First-principles data

Calculations on Ga2S2Te in I41md, #109 with HSE06 yield a lattice parameter a of 7.142 angstrom, a unit cell dimension c of 10.25 angstrom, a ρ_calc of 4.206 g/cc, an average nearest-neighbor distance of 2.349 angstrom and a mean nearest-neighbour (NN) distance of tellurium for a coordination number of 2 of 2.559 angstrom.

Calculations on In2AlPAs2 in Pm, #6 with r2SCAN yield a lattice parameter a of 7.211 angstrom, a b of 4.166 angstrom, a unit cell dimension c of 10.23 angstrom, a ρ_calc of 4.729 g/cc, an average nearest-neighbor distance of 2.502 angstrom and a β angle of the conventional unit cell of 90.04 deg.

With PBEsol, we obtain for the point defect Sc_Ti in gadolinium titanate pyrochlore (1 in 8) a lattice parameter a of 10.16 angstrom, an average of the 6 shortest interatomic distances from the doping site of 2.077 angstrom and a change in cell volume per atom of 0.953 %.

Calculations on a 2D sheet of YFBr2 with HSE06 yield a lattice parameter a of 4.122 angstrom, a b of 4.320 angstrom and a vertical height h between the lowest and highest atoms of 3.834 angstrom.

With r2SCAN, we obtain for Se substituting for P (site 1 of 4) in Ga2PAs in Pm (1 in 8) a lattice parameter a of 6.842 angstrom, a b of 3.976 angstrom, a unit cell dimension c of 13.08 angstrom, an average of the 4 shortest interatomic distances from the doping site of 2.547 angstrom and a change in cell volume per atom of 2.096 %.

Calculations on the point defect La_Ca in CaRuO4 in I41/amd, #141 (1 in 6) with r2SCAN yield a lattice parameter a of 7.398 angstrom, a unit cell dimension c of 6.567 angstrom, an average of the 8 shortest interatomic distances from the doping site of 2.482 angstrom and a change in cell volume per atom of 1.792 %.

Calculations on Ag substituting for Pd in BaPd2Al3 in Cmcm (1 in 8) with r2SCAN yield a lattice parameter a of 10.93 angstrom, a b of 8.131 angstrom, a unit cell dimension c of 5.513 angstrom, an average of the 8 shortest interatomic distances from the doping site of 2.689 angstrom and a change in cell volume per atom of 0.975 %.

Calculations on the point defect Ge_Si (5-fold site) in La2Pt4SnSi3 in C222, #21 (1 in 9) with r2SCAN yield a lattice parameter a of 6.255 angstrom, a b of 6.194 angstrom, a unit cell dimension c of 10.07 angstrom, an average of the 5 shortest interatomic distances from the doping site of 2.617 angstrom and a change in cell volume per atom of 0.776 %.